Calculated properties

gaseous Ir(CO)3 (name: tricarbonyliridium) was studied in binary-encounter-Bethe (BEB) theory on G0W0 levels//ωB97X-D3(BJ) (remark: not checked against measurements), where its maximum total electron-impact ionization cross section equals 15.7 Å² and its incident electron energy at maximum ionization cross section equals 83 eV.